ferroelectric orthorhombic hafnium oxide, F substituting for O neighboring F substituting for O, charge +1, spin 1/2, on the O site with 3 Hf at a mean 2.10 Å and the O site with 3 Hf at a mean 2.10 Å, about C1 symmetry, nucleus: Hf with 5 O at 2.05 to 2.31 Å and 2 F at 2.17 to 2.31 Å, with the most spin by PBEsol on HSE06 geometries (remark: hardly checked against measurements for such a metal; this charge is never the stable one; the electron may be partly the host's own; the orbital term is left out, and may be large; the isotropic part lacks core polarization) → Hf-177 isotropic HFCC -3.21 MHz, dipolar ¹⁷⁷Hf hyperfine coupling constant T (A∥ = a_iso + 2T) 7.46 MHz